At the r2SCAN level, Pb6STe5 (P-3m1) shows a theoretical Eg^dir of 0.948 eV.